gaseous GaMe2(iBu) (name: isobutyldimethylgallium) was studied in binary-encounter-Bethe (BEB) theory on G0W0 levels//ωB97X-D3(BJ) (remark: not checked against measurements), where its kiz (Maxwellian, Te = 2 eV) equals 5e-16 m³/s, its kiz (Maxwellian, Te = 3 eV) equals 4.2e-15 m³/s, its kiz (Maxwellian, Te = 5 eV) equals 2.9e-14 m³/s and its kiz (Maxwellian, Te = 10 eV) equals 1.5e-13 m³/s.
gaseous La(vinyl)Cl2 (name: dichloro(vinyl)lanthanum) was studied in binary-encounter-Bethe (BEB) theory on G0W0 levels//ωB97X-D3(BJ) (remark: not checked against measurements), where its kiz (Maxwellian, Te = 2 eV) equals 5.7e-16 m³/s, its kiz (Maxwellian, Te = 3 eV) equals 4.7e-15 m³/s, its kiz (Maxwellian, Te = 5 eV) equals 2.9e-14 m³/s and its kiz (Maxwellian, Te = 10 eV) equals 1.4e-13 m³/s.
Within binary-encounter-Bethe (BEB) theory on G0W0 levels//ωB97X-D3(BJ), gaseous VOBr2 (name: dibromooxovanadium) (remark: not checked against measurements) is found to have a kiz (Maxwellian, Te = 2 eV) of 3e-16 m³/s, a kiz (Maxwellian, Te = 3 eV) of 2.8e-15 m³/s, a kiz (Maxwellian, Te = 5 eV) of 1.9e-14 m³/s and a kiz (Maxwellian, Te = 10 eV) of 9.5e-14 m³/s.
gaseous Co(SiH3)(CO)3 (name: tricarbonyl(silyl)cobalt) was studied in binary-encounter-Bethe (BEB) theory on G0W0 levels//ωB97X-D3(BJ) (remark: not checked against measurements), where its kiz (Maxwellian, Te = 2 eV) equals 4.9e-16 m³/s, its kiz (Maxwellian, Te = 3 eV) equals 3.3e-15 m³/s, its kiz (Maxwellian, Te = 5 eV) equals 2e-14 m³/s and its kiz (Maxwellian, Te = 10 eV) equals 1e-13 m³/s.
Within binary-encounter-Bethe (BEB) theory on G0W0 levels//ωB97X-D3(BJ), gaseous RhFCl (name: chlorofluororhodium) (remark: not checked against measurements) is found to have a kiz (Maxwellian, Te = 2 eV) of 1.7e-16 m³/s, a kiz (Maxwellian, Te = 3 eV) of 1.7e-15 m³/s, a kiz (Maxwellian, Te = 5 eV) of 1.2e-14 m³/s and a kiz (Maxwellian, Te = 10 eV) of 6.5e-14 m³/s.
gaseous Zr(SiH3)(OMe)3 (name: trimethoxo(silyl)zirconium) was studied in binary-encounter-Bethe (BEB) theory on G0W0 levels//ωB97X-D3(BJ) (remark: not checked against measurements), where its kiz (Maxwellian, Te = 2 eV) equals 8.5e-16 m³/s, its kiz (Maxwellian, Te = 3 eV) equals 6.1e-15 m³/s, its kiz (Maxwellian, Te = 5 eV) equals 3.6e-14 m³/s and its kiz (Maxwellian, Te = 10 eV) equals 1.8e-13 m³/s.
Within binary-encounter-Bethe (BEB) theory on G0W0 levels//ωB97X-D3(BJ), gaseous TaF3Cl (name: chlorotrifluorotantalum) (remark: not checked against measurements) is found to have a kiz (Maxwellian, Te = 2 eV) of 1.8e-16 m³/s, a kiz (Maxwellian, Te = 3 eV) of 1.5e-15 m³/s, a kiz (Maxwellian, Te = 5 eV) of 1e-14 m³/s and a kiz (Maxwellian, Te = 10 eV) of 6.1e-14 m³/s.
gaseous V(NtBu)Cl3 (name: (tert-butylimido)trichlorovanadium) was studied in binary-encounter-Bethe (BEB) theory on G0W0 levels//ωB97X-D3(BJ) (remark: not checked against measurements), where its kiz (Maxwellian, Te = 2 eV) equals 4.6e-16 m³/s, its kiz (Maxwellian, Te = 3 eV) equals 4.5e-15 m³/s, its kiz (Maxwellian, Te = 5 eV) equals 3.3e-14 m³/s and its kiz (Maxwellian, Te = 10 eV) equals 1.8e-13 m³/s.
gaseous MgCp(vinyl) (name: (cyclopentadienyl)(vinyl)magnesium) was studied in binary-encounter-Bethe (BEB) theory on G0W0 levels//ωB97X-D3(BJ) (remark: not checked against measurements), where its kiz (Maxwellian, Te = 2 eV) equals 9e-16 m³/s, its kiz (Maxwellian, Te = 3 eV) equals 6.1e-15 m³/s, its kiz (Maxwellian, Te = 5 eV) equals 3.4e-14 m³/s and its kiz (Maxwellian, Te = 10 eV) equals 1.6e-13 m³/s.
gaseous Se(OH)(OtBu) (name: (tert-butoxo)(hydroxo)selenium) was studied in binary-encounter-Bethe (BEB) theory on G0W0 levels//ωB97X-D3(BJ) (remark: not checked against measurements), where its kiz (Maxwellian, Te = 2 eV) equals 5.2e-16 m³/s, its kiz (Maxwellian, Te = 3 eV) equals 3.9e-15 m³/s, its kiz (Maxwellian, Te = 5 eV) equals 2.5e-14 m³/s and its kiz (Maxwellian, Te = 10 eV) equals 1.3e-13 m³/s.
Within binary-encounter-Bethe (BEB) theory on G0W0 levels//ωB97X-D3(BJ), gaseous GaEtCl (name: chloro(ethyl)gallium) (remark: not checked against measurements) is found to have a kiz (Maxwellian, Te = 2 eV) of 4.7e-16 m³/s, a kiz (Maxwellian, Te = 3 eV) of 3.3e-15 m³/s, a kiz (Maxwellian, Te = 5 eV) of 2e-14 m³/s and a kiz (Maxwellian, Te = 10 eV) of 9.7e-14 m³/s.
Within binary-encounter-Bethe (BEB) theory on G0W0 levels//ωB97X-D3(BJ), gaseous Ga(C5Me5) (name: (pentamethylcyclopentadienyl)gallium) (remark: not checked against measurements) is found to have a kiz (Maxwellian, Te = 2 eV) of 1.6e-15 m³/s, a kiz (Maxwellian, Te = 3 eV) of 9.4e-15 m³/s, a kiz (Maxwellian, Te = 5 eV) of 5e-14 m³/s and a kiz (Maxwellian, Te = 10 eV) of 2.3e-13 m³/s.